| Crystal | Space group | Theory | Mean Bader charge (Mg) [e] | Mean Bader charge (Ag) [e] |
|---|---|---|---|---|
| tetragonal Mg₈Ag | No. 139 | r2SCAN | 0.45 | -3.58 |